First-principles data

crystal, space group, case, theory, atomic volume [Å^3/atom]
Sn2GeSiO8, Pmmm, +0.8% uniaxial deformation along [100], MACE-MPA-0 (machine-learned potential), 10.8